First-principles data

| crystal | case | functional | remark | result |
|---|---|---|---|---|
| amorphous InZnO_x (In/Zn = 5/1) | In atom (bonded to 6 O; 2.18 Å from the defect) at an O vacancy (charge +2; the missing O was bonded to 4 In; nearest metals In at 2.2 Å, In at 2.2 Å, In at 2.4 Å, In at 2.4 Å and In at 3.0 Å) | LAK on r2SCAN geometries | such values missed their lab check, which had only other elements; a learned potential made the glass | ¹¹⁵In NMR quadrupolar coupling parameter C_Q -154 MHz |
| amorphous InGaO_x (In/Ga = 2/1) | In atom (bonded to 5 O at 2.04 to 2.32 Å), quenched sample no. 7, free of defects | LAK on r2SCAN geometries | such values missed their lab check, which had only other elements; a learned potential made the glass | ¹¹⁵In NMR quadrupolar coupling parameter C_Q 171 MHz |
| amorphous 3:2:1 indium-gallium-zinc oxide | In atom (bonded to 5 O; 3.35 Å from the defect) at interstitial H (charge -1; as H on metal; nearest metals Ga at 1.6 Å, In at 2.3 Å, Zn at 2.7 Å, In at 2.8 Å and In at 3.3 Å) | r2SCAN | such values missed their lab check, which had only other elements; a learned potential made the glass; usually not the lowest form at this charge | ¹¹⁵In NMR quadrupolar coupling parameter C_Q 248 MHz; EFG asymmetry parameter η 0.60 |
| amorphous InZnO_x (In/Zn = 2/1) | In atom (bonded to 6 O; 2.96 Å from the defect) at interstitial H (charge +1; as a hydroxyl; nearest metals Zn at 2.4 Å, In at 2.6 Å, In at 2.8 Å, In at 2.9 Å and In at 3.0 Å) | HSE06 on r2SCAN geometries | such values missed their lab check, which had only other elements; a learned potential made the glass; the structure isn't a minimum in HSE06 | ¹¹⁵In NMR quadrupolar coupling parameter C_Q -227 MHz |
| amorphous 10:1:1 indium-gallium-zinc oxide | In atom (bonded to 5 O at 2.05 to 2.30 Å), quenched sample no. 6, free of defects | r2SCAN with semicore states | such values missed their lab check, which had only other elements; a learned potential made the glass | ¹¹⁵In NMR quadrupolar coupling parameter C_Q 368 MHz |